First-principles data

In3BP3Sb in P3m1 | hybrid DFT (HSE06) (remark: without LO-TO splitting) | highest phonon wavenumber at q = 0 (without LO–TO splitting) 558 cm^-1
HfSn2Se6 in P-3m1 | rev-vdW-DF2 (remark: without LO-TO splitting) | highest phonon wavenumber at q = 0 (without LO–TO splitting) 247 cm^-1
HgIn4Sb4S in R3m, +2% uniaxial deformation along [1-100], cell otherwise fixed | CHGNet 0.3.0 (machine-learned potential) (remark: without LO-TO splitting) | highest phonon wavenumber at q = 0 (without LO–TO splitting) 209 cm^-1
TiSiC2 in P63mc, 10 GPa | DFT (r2SCAN) (remark: without LO-TO splitting) | highest phonon wavenumber at q = 0 (without LO–TO splitting) 858 cm^-1